Simulation summary

AlAgMg6 (I4/mmm, #139), (1 0 0) surface plane, t_film = 8.9 Å by r2SCAN meta-GGA => surface energy σ 0.8 J/m2
Sn2MgSb2 (Cmc2_1, #36), (1 0 0) surface plane, t_film = 4.7 Å by DFT (PBEsol) => surface energy σ 0.4 J/m2
OsBiSe (P21/c), (001) surface, 12.0 Å film by DFT (PBEsol) => surface energy σ 1.2 J/m2
Au6Pd2Hf (C2/m, #12), (0 0 1) surface plane, t_film = 12.3 Å by HSE06 hybrid DFT (remark: doubtful: it includes the strain energy of another functional's geometry) => surface energy σ 1.1 J/m2
Al2GdSi2 (P-3m1, #164), (11-20) surface plane, t_film = 4.2 Å by HSE06 hybrid DFT (remark: doubtful: it includes the strain energy of another functional's geometry) => surface energy σ 1.1 J/m2
Y6PSe3S2 (C2/m), (010) surface, 17.7 Å film by DFT-LDA (remark: doubtful: it includes the strain energy of another functional's geometry) => surface energy σ 1.2 J/m2
AlGaZn2Ca (I-4m2, #119), (1 0 0) surface plane, t_film = 4.1 Å by HSE06 hybrid DFT (remark: doubtful: it includes the strain energy of another functional's geometry) => surface energy σ 1.0 J/m2
YFePdSi2 (I-4m2), (100) surface, 5.9 Å film by SevenNet-l3i5 (machine-learned potential) => surface energy σ 1.5 J/m2
OII-HfO2, (0 1 0) surface plane, t_film = 8.2 Å by HISS+SOC (remark: doubtful: it includes the strain energy of another functional's geometry) => surface energy σ 1.5 J/m2
SrTeO4 (C2/c), (001) surface, 8.2 Å film by DFT (PBEsol) => surface energy σ 0.9 J/m2
MnAl (Pm-3m), (110) surface, 10.3 Å film by mBEEF (remark: doubtful: it includes the strain energy of another functional's geometry) => surface energy σ 1.4 J/m2
Cu7Al3 (C2/m), (110) surface, 14.3 Å film by DFT (PBEsol) (remark: doubtful: the cells may differ in a second way, such as a distortion that only some of them made, so their differences needn't come from the stated change) => surface energy σ 1.8 J/m2
Hf4CN (Cmmm, #65), (0 1 0) surface plane, t_film = 7.5 Å by DFT (PBEsol) => surface energy σ 2.4 J/m2
AlIr2TaSr (I-4m2, #119), (1 0 0) surface plane, t_film = 4.2 Å by PET-OMat-S (machine-learned potential) => surface energy σ 1.4 J/m2
Rh5Cu (C2/m), (010) surface, 5.6 Å film by WC (remark: doubtful: it includes the strain energy of another functional's geometry) => surface energy σ 2.7 J/m2
ZrPtPd2 (Cmcm), (001) surface, 9.2 Å film by DFT (PBEsol) => surface energy σ 1.8 J/m2